| crystal | case | theory | remark | result |
|---|---|---|---|---|
| Si(100)-(2×1), with one H on each dimer atom | etch step (*Si)2(*SiH)SnH + HCl(g) → (*Si)(*SiH)SnHCl + *SiH (HCl breaking the Sn-Si back bond; Sn in place of the reacting Si atom), 1.18 nm² cell | r²SCAN+rVV10 | - | ZPE correction to E_ads (before reaction) 0.03 eV; ΔE_ZPE for forming the product from the separated reactants 0.05 eV |
| bare Ge(100), with buckled dimers (p(2×2)) | reaction Ti(OiPr)4 → Ti(OiPr)3* + OiPr* (dissociative adsorption), 1.28 nm² cell | r²SCAN+rVV10 | - | ΔZPE_ads before reaction 0.01 eV; difference in zero-point energy between the product and the separated reactants (product minus reactants) 0.02 eV |
| Si₀.₅Ge₀.₅(100) (2×1) reconstruction with one Cl on each atom of the dimers | etch step Cl(g) → Cl (on its neighbour Si), with the surface's Ge-Si parted (the first reaction of Cl• near the Ge-Si dimer bond of (*Si)2(*SiCl)GeCl), near the site: one Si atom starts bonded to Cl at 2.04, Ge at 2.38, Ge at 2.39, Ge at 2.46 Å, 1.22 nm² cell | r²SCAN+rVV10 | one random arrangement of the alloy; without the halogen atom's spin-orbit coupling | zero-point energy correction to the pre-reaction adsorption energy 0.01 eV |
| hydroxylated wurtzite ZnO(0001) bearing 5.6 bridging OH groups per nm² | reaction O-ZnCl* + H2O → O-Zn(OH)* + HCl (co-reactant's ligand exchange; following O-H* + ZnCl2 → O-ZnCl* + HCl; the grafted Zn is bonded to one O and one OH of the surface), 1.08 nm² cell | r²SCAN+rVV10 | includes a rearrangement of the surface; the polar slab has an unscreened field; the reference surface relaxed to a lower form; the surface rearranged as it relaxed | ZPE correction to E_ads (before reaction) 0.09 eV |
| hydroxylated rutile SnO2(110), with 4.7 terminal OH and 4.7 bridging OH per nm² | etch step *Sn + *OH + HF(g) → *Sn-F + H2O(g) (HF turning OH into H2O), 1.29 nm² cell | r²SCAN+rVV10 | sensitive to the slab's thickness | ZPE correction to E_ads (before reaction) 0.04 eV; zero-point contribution to ΔE_rxn from separated reactants to separated products 0.01 eV |
| AlN(0001) 2×2 (N adatoms, H-covered) | reaction Ga(C2H5)3(g) + H* → Ga(C2H5)2* + C2H6(g) (exchange with a surface group; the molecule's C atom bonds to the surface group's H atom, and the rest of the molecule stays on the surface) at a surface N adatom, 1.00 nm² cell | r²SCAN+rVV10 | - | ΔZPE_ads before reaction 0.00 eV; zero-point vibrational energy (ZPVE) correction to the reaction energy between separated reactants and separated products -0.01 eV |
| β-Si₃N₄(0001) with surface group densities of 6.0 nm⁻² for NH₂ and 6.0 nm⁻² for NH | etch step (*N)2SiF2 + SF4(g) → (*N)SiF3 + *N(SF3) (SF4 breaking the Si-N back bond; once the site has reacted with 1 HF; the site also has a dative bond to *NH2), 1.50 nm² cell | r²SCAN+rVV10 | - | ZPE correction to E_ads (before reaction) 0.01 eV; ΔE_ZPE for forming the product from the separated reactants 0.03 eV |